Q: What does PET-OMat-S+D3(BJ) (machine-learned potential) give for HfZrS$_{4}$ (space group #2)?
A: The ΔE relative to the C2/m ordered structure (33% unlike pairs) is 0.394 meV/atom.

Q: What does WC give for HfMo2N3 (space group Cm) (remark: doubtful: it includes the strain energy of another functional's geometry)?
A: The ΔE relative to the C2/m ordered structure (33% unlike pairs) is -30.42 meV/atom.